Simulation summary

formula, system, theory, remark, ¹¹⁵In C_Q [MHz], asymmetry parameter of the nuclear quadrupole interaction
amorphous InGaZnO4 (cooled at 3 K/ps), "In atom (bonded to 5 O; 3.74 Å from the defect) at interstitial H (charge -1; as H on metal; nearest metals In at 1.7 Å, Zn at 2.5 Å, Ga at 2.7 Å, Ga at 2.7 Å and Ga at 3.6 Å)", r²SCAN, "such values missed their lab check, which had only other elements; a learned potential made the glass; usually not the lowest form at this charge; includes a lasting rearrangement of the glass", 300, 0.53